Computed values

rhombohedral MgCa3LiB3N6 [R-3m], C_N defect, substituted fraction x = 1/12 by SevenNet-l3i5 (machine-learned potential) → substitution energy 3.45 eV
diamond cubic Si (001) surface [Fd-3m], 8.2 Å thick hydrogen-passivated film by DFT-PBE → computed band gap 1.49 eV; vs lab value: bulk Si (diamond, Fd-3m): band gap 1.11 eV (298 K)
C54 TiSi2 [Fddd], Hf_Ti defect, substituted fraction x = 1/12 by DFT (LDA) (remark: doubtful: it includes the strain energy of another functional's geometry) → substitution energy 0.37 eV
NiAl7 [P-1] by DFT-PBEsol → density of states within about 0.4 eV of the Fermi level 0.408 states/eV per atom
trigonal CSi3 (11-20) surface [P3m1], 6.8 Å slab by DFT-PBE → mean distance to the nearest neighbour 1.983 Å, distance between the film's outermost nuclei 6.528 Å, shortest distance between two atoms 1.828 Å
orthorhombic SnSi2Ge3 [Pmn21], Al_Si defect (site 1 of 2), substituted fraction x = 1/8 by DFT-PBEsol → substitution energy 0.21 eV
orthorhombic Ag2La (110) surface [Imma], 10.0 Å slab by DFT-PBEsol → density of states within about 0.2 eV of the Fermi level 0.868 states/eV per atom
cubic LiNa3H4 [Pm-3m] by DFT-PBE → mean electronic relative permittivity 3.271